Formula & Space group & Case & Theory & N(E) within ~0.4 eV of E$_F$ [states/eV per atom] \\
\hline
orthorhombic La$_2$Pt$_4$AlSi$_3$ & C222, No. 21 & substitutional lead on the silicon site (Pb$_{Si}$) (4-fold site), 1 in 9 & BLYP & 0.526 \\
tetragonal Sr$_2$Pt$_4$CuAl$_3$ & P$\bar{4}$m2, No. 115 & - & MS0 & 0.426 \\